{"formula": "the reaction SiF2CH3* → CH3* + SiF2* on Si-terminated HfSi(210) (axes b < c < a)", "xc": "r2SCAN+rVV10//rev-vdW-DF2", "remark": "the same calculation in rev-vdW-DF2 missed its lab check", "activation barrier from the adsorbed reactant [eV]": 1.10}
{"formula": "HCOOH* → CHOH* + O* on Cp-precovered Ir(111) (1.9 Cp/nm²)", "case": "1.61 nm² cell", "xc": "optB88-vdW//rev-vdW-DF2", "remark": "the same calculation in rev-vdW-DF2 missed its lab check on clean surfaces' barriers; the layer has a lower arrangement that the search missed", "activation barrier from the adsorbed reactant [eV]": 0.78, "reverse activation barrier from the separately adsorbed products [eV]": 0.60}
{"formula": "the reaction Ru(C2H5)Cp(CO)2* → Ru(C2H5)(CO)2* + (Cp)* on Ru(0001) precovered with 7.5 CO per nm²", "case": "1.59 nm² cell", "xc": "optB88-vdW//rev-vdW-DF2", "remark": "the same calculation in rev-vdW-DF2 missed its lab check on clean surfaces' barriers; DFT didn't follow the whole path", "activation barrier from the adsorbed reactant [eV]": 1.85, "energy of the transition state relative to the gas-phase reactant [eV]": -0.44}
{"formula": "Al(CH2CHCH2)I* → Al(CH2CHCH2)* + I* on the Al-terminated NiAl(100) surface", "xc": "r2SCAN+rVV10//rev-vdW-DF2", "remark": "the same calculation in rev-vdW-DF2 missed its lab check; the top lies below the separated reactants or products", "activation barrier from the adsorbed reactant [eV]": -0.01}
{"formula": "the reaction MoO2(acac)2* → MoO(acac)2* + O* on Mo(110) precovered with 4.6 H per nm²", "case": "1.75 nm² cell, acac: acetylacetonate", "xc": "RPBE//rev-vdW-DF2", "remark": "an adsorbed state may be short-lived", "activation barrier from the adsorbed reactant [eV]": 0.27}
{"formula": "elementary step MoCl4* → MoCl3* + Cl* on tetragonal MoSi2(112) (Si termination) with CH3 pre-adsorbed at 6.5 per nm²", "case": "1.24 nm² cell", "xc": "r2SCAN+rVV10//rev-vdW-DF2", "remark": "the same calculation in rev-vdW-DF2 missed its lab check on clean surfaces' barriers; the surface itself rearranges; the layer rearranges into a higher form than its reference, and a lower one may exist; the layer has a lower arrangement that the search missed; may include a further rebuilding of the surface", "activation barrier from the adsorbed reactant [eV]": 0.50}
{"formula": "reaction Al(Me-amd)I* → Al(Me-amd)* + I* on Al-terminated Ni2Al3(10-11)", "case": "Me-amd: N,N'-dimethylacetamidinate", "xc": "optB88-vdW//rev-vdW-DF2", "remark": "the same calculation in rev-vdW-DF2 missed its lab check", "activation barrier from the adsorbed reactant [eV]": 0.46}
{"formula": "CH2CNCH2* → CH2NCCH* + H* step on a η2-CuAl(001) slab with Al/Cu termination, Miller indices referred to axes b < c < a", "xc": "rev-vdW-DF2", "remark": "this method missed its lab check", "activation barrier from the adsorbed reactant [eV]": 1.74}
{"formula": "the reaction AlH(Cp)* → AlH* + (Cp)* on Al/Ru-terminated RuAl(110)", "xc": "r2SCAN+rVV10//rev-vdW-DF2", "remark": "the same calculation in rev-vdW-DF2 missed its lab check; an adsorbate's ring lies on the surface, and has nearly left its metal; the slab's lower magnetic state isn't used", "activation barrier from the adsorbed reactant [eV]": 0.52}
{"formula": "the reaction NiCp(NO)* → Ni(NO)* + (Cp)* on Ni/Si-terminated NiSi(111) precovered with 2.6 N(CH3)2 per nm²", "case": "1.16 nm² cell", "xc": "RPBE//rev-vdW-DF2", "remark": "the layer rearranges into a higher form than its reference, and a lower one may exist; an adsorbed state may be short-lived; the path may rise further; only an estimate, as no saddle converged; the reactant is unbound in this method, so this means little", "activation barrier from the adsorbed reactant [eV]": 1.62}
{"formula": "elementary step cyclo[CH2CH2CH2CHCH]* → cyclo[CH2CH2CHCHCH]* + H* on D0₂₃-type ZrAl3(110) with Al termination", "xc": "rev-vdW-DF2", "remark": "this method missed its lab check", "activation barrier from the adsorbed reactant [eV]": 1.05, "energy of the transition state relative to the gas-phase reactant [eV]": 0.07}
{"formula": "RuCl2* → RuCl* + Cl* on Ru/Si-terminated RuSi(110) (CsCl-type) with 14.4 Si per nm² already adsorbed", "case": "0.97 nm² cell", "xc": "r2SCAN+rVV10//rev-vdW-DF2", "remark": "the same calculation in rev-vdW-DF2 missed its lab check on clean surfaces' barriers; the surface itself rearranges; an adsorbed state may be short-lived; the saddle has no imaginary mode on a rigid slab; a lower path, on which other bonds change too, may exist", "activation barrier from the adsorbed reactant [eV]": 0.59}
{"formula": "the reaction CF2C(O)CHC(CF3)O* → CF3C(O)CHC(CF)O* + F* on Al/Cu-terminated θ-CuAl2(101)", "xc": "optB88-vdW//rev-vdW-DF2", "remark": "the same calculation in rev-vdW-DF2 missed its lab check; the saddle has no imaginary mode on a rigid slab", "activation barrier from the adsorbed reactant [eV]": 0.21}
{"formula": "reaction Ti(CH3)Cp2* → Ti(CH3)(Cp)* + (Cp)* on Si/Ti-terminated C54-TiSi2(131) (axes a < b < c)", "xc": "RPBE//rev-vdW-DF2", "remark": "an adsorbate's ring lies on the surface, and has nearly left its metal", "activation barrier from the adsorbed reactant [eV]": 0.08}
{"formula": "CHCHCCCHCHCCH* fragmentation step giving CHCCHCHCC* + C2H2* on an Rh(100) slab", "xc": "RPBE//rev-vdW-DF2", "activation barrier from the adsorbed reactant [eV]": 1.03}
{"formula": "SiF2I* → SiFI* + F* on the Si-terminated Mo5Si3(110) surface", "xc": "rev-vdW-DF2", "remark": "this method missed its lab check", "activation barrier from the adsorbed reactant [eV]": 0.60}
{"formula": "reaction Ti(CH3)CpCl2* → TiCpCl2* + CH3* on Al-terminated Al3Ti(110)", "xc": "optB88-vdW//rev-vdW-DF2", "remark": "the same calculation in rev-vdW-DF2 missed its lab check", "activation barrier from the adsorbed reactant [eV]": 0.72}
{"formula": "the reaction Rh(CH2CHCH2)(CO)2* → Rh(CH2CHCH)(CO)2* + H* on Si-terminated MnP-type RhSi(011) (axes b < a < c) precovered with 3.8 N(CH3)2 per nm²", "case": "1.58 nm² cell", "xc": "rev-vdW-DF2", "remark": "this method missed its lab check on clean surfaces' barriers", "activation barrier from the adsorbed reactant [eV]": 1.83, "energy of the transition state relative to the gas-phase reactant [eV]": -0.32, "energy of the transition state less that on the clean surface, both relative to the gas [eV]": 1.12}
{"formula": "reaction Pt(CH3)3(Cp)* → Pt(CH3)2(Cp)* + CH3* on Pt(111)", "xc": "optB88-vdW//rev-vdW-DF2", "remark": "the same calculation in rev-vdW-DF2 missed its lab check", "activation barrier from the adsorbed reactant [eV]": 1.45, "energy of the transition state relative to the gas-phase reactant [eV]": 0.16}
{"formula": "CH3CH2CH2* → CH3CHCH2* + H* on Hf/N-terminated HfN(100)", "xc": "RPBE//rev-vdW-DF2", "activation barrier from the adsorbed reactant [eV]": 1.07}
{"formula": "CCCHCHCC(a) → CHCHCC(a) + C2(a), Ti5Si3(0001), Si/Ti termination", "xc": "r2SCAN+rVV10//rev-vdW-DF2", "remark": "the same calculation in rev-vdW-DF2 missed its lab check; run without spin, with rev-vdW-DF2's change with spin added; the program warned about an electronic state", "activation barrier from the adsorbed reactant [eV]": 1.16}
{"formula": "reaction Si2H6* → 2 SiH3* on Si-terminated CoSi2(111) precovered with 0.7 iPr-dad per nm²", "case": "1.49 nm² cell, iPr-dad: 1,4-diisopropyl-1,4-diazabutadiene", "xc": "RPBE//rev-vdW-DF2", "remark": "the reactant is unbound in this method, so this means little", "activation barrier from the adsorbed reactant [eV]": 1.01}
{"formula": "surface reaction Ni(CH2CHCH2)2_ad → Ni(CH2CHCH2)(CH2CHCH)_ad + H_ad on Si-terminated NiSi2(111) in the presence of 15.6 coadsorbed Ni per nm²", "case": "1.15 nm² cell", "xc": "rev-vdW-DF2", "remark": "this method missed its lab check on clean surfaces' barriers; an adsorbed state may be short-lived; the barrier may be too low, as DFT didn't follow the whole path", "activation barrier from the adsorbed reactant [eV]": 0.49}